First-principles data

compound	space group	case	method	remark	net spin moment of the cell [μB]	largest spin moment on one atom [μB]
LaY3N4	Cmmm, No. 65	neutral La monovacancy (V_La), 32-site supercell	DFT (PBEsol)	doubtful	0.478	0.043
CsKAgGaF6	F-43m, No. 216	Ba atom occupying a Cs lattice site (Ba_Cs), sublattice concentration 1/4	rev-vdW-DF2	doubtful: the k-mesh, or the interpolation on it, may be too coarse	0.407	0.023
Al3PAs2	P3m1, No. 156	neutral P monovacancy (V_P), 54-site supercell	DFT (PBE)	doubtful	0.500	0.030
Hf2ZrS2Se4	-	Nb atom occupying a Hf lattice site (Nb_Hf) (next to 1 S and 5 Se) in a sheet, sublattice concentration 1/6	PW91	doubtful	1	0.429
Ti2Pt2GeSi	R3m	neutral Ti-on-Pt antisite (next to 1 Ge, 3 Si and 4 Ti), 24-atom cell	DFT (PBEsol)	-	4	1.127
lanthanum orthotantalate (LaTaO4)	C2/c, No. 15	neutral La monovacancy (V_La), 24-site supercell	DFT (PBEsol)	-	3	0.510
γ-aluminum trihydride	-	Ge atom occupying an Al lattice site (Ge_Al) (site 2 of 2), Ge doping level: 8.33%	PBE0	doubtful	0.250	0.052
Al6P3As2Sb	C2, No. 5	neutral P monovacancy (V_P) (site 2 of 2), 36-site supercell	DFT (PBEsol)	doubtful: the moment doesn't fit the electron count, so bands are partly filled on this k-mesh	0.874	0.040